Au2AgIn (space group Pmmn)
functional: r2SCAN meta-GGA
reflectivity (450 nm): 70 %
reflectivity (550 nm): 69 %
reflectivity (633 nm): 71 %
reflectivity (650 nm): 73 %

Y2Co5Ga4 (space group Fmmm)
functional: r2SCAN meta-GGA
Ga 4p orbital occupancy per atom: 2.5
barycentre of the filled part of the Ga 4p band referenced to the Fermi energy: -3.13 eV